Simulation summary

hydroxylated α-cristobalite SiO$_{2}$(101) with 4.9 single silanols per nm², reaction O-Hf(NEtMe)3* + O3 → O-Hf(NEtMe)2(NMeCHMe-OOOH)* (oxidant's insertion; following O-H* + Hf(NEtMe)4 → O-Hf(NEtMe)3* + HNEtMe; the grafted Hf is bonded to one O and one OH of the surface), slab model with a 1.63 nm² lateral cell / r²SCAN+rVV10 / d_C-O (new bond, final state): 1.52 angstrom / d_H-O (new bond, final state): 0.98 angstrom